formula & system & functional & remark & net spin magnetic moment in charge state -1 [μ_B] & nearest N–N spacing across the vacancy for q = -1 [Å] & Hirshfeld spin on the main spin-bearing atom, N, q = -1 [μ_B] \\
\hline
V_Ga near the interface of SiO$_{2}$ on polar Al$_{0.25}$Ga$_{0.75}$N surfaces & interface 2: N-polar Al$_{0.25}$Ga$_{0.75}$N(000$\bar{1}$) against SiO$_{2}$, site 3.9 Å into Al$_{0.25}$Ga$_{0.75}$N with 4 N neighbours & HSE & one site in one model & 2 & 3.30 & 0.76 \\